{"formula": "ThNAt", "sg": "P4/nmm", "case": "sheet, 2 layers", "xc": "r²SCAN+rVV10", "EA [eV]": 2.84}
{"formula": "(010) HgZn3SSe3 surface", "sg": "Cm", "case": "thickness t = 6.0 Å", "xc": "LDA", "EA [eV]": 4.41}
{"formula": "Mg3ZnO4", "sg": "Imm2", "case": "(100) surface, 8.7 Å film", "xc": "GGA-PBEsol", "EA [eV]": 2.84}
{"formula": "In2GaAlSe6", "sg": "C2/c", "case": "(001) surface, 10.5 Å film", "xc": "r²SCAN", "EA [eV]": 4.46}